Computed values

Calculations on a vanadium-on-zirconium substitution in scheelite-type ZrSiO4 (1 in every 4 substituted) with DFT-PBEsol (remark: doubtful) yield a ΔE_sub of 5.27 eV.
Calculations on a lead-on-bismuth substitution in a sheet of BiSbS3 (1 in every 4 substituted) with DFT-PBE yield a ΔE_sub of 0.44 eV.
Calculations on a gallium-on-germanium substitution in GeSi2 (space group P-3m1, #164) (in-plane biaxial strain of +1%, (0001) orientation (pseudocubic {111}), 1-in-8 substitution) with DFT (LDA) (remark: doubtful: it includes the strain energy of another functional's geometry) yield a ΔE_sub of 0.51 eV.
Calculations on a gallium-on-silicon substitution (site 3 of 10) in Ge2Si5 (space group R3m, #160) (1 in every 30 substituted) with SevenNet-l3i5 (machine-learned potential) yield a ΔE_sub of 0.16 eV.
Calculations on a phosphorus-on-sulfur substitution (site 1 of 6) in Cd5HgS6 (space group P3m1, #156) (1 in every 18 substituted) with DFT (LDA) (remark: doubtful: it includes the strain energy of another functional's geometry) yield a ΔE_sub of 2.47 eV.
With rev-vdW-DF2, we obtain for an antimony-on-bismuth substitution in tetragonal Bi2Pd (doped at 1 in 18, biaxially strained by -1.2% in the (001) plane) (remark: doubtful: it includes the strain energy of another functional's geometry) a ΔE_sub of -0.02 eV.
Calculations on an arsenic-on-selenium substitution in rock-salt MgSe (space group Fm-3m, #225) (1 in every 16 substituted) with PBE+D3(BJ) (remark: doubtful: it includes the strain energy of another functional's geometry) yield a ΔE_sub of 2.57 eV.
With DFT-PBEsol, we obtain for Pb substituting for In in In2Ge2O7 (space group Fd-3m) (1 in 8) (remark: doubtful: it includes the strain energy of another functional's geometry) a ΔE_sub of 2.13 eV.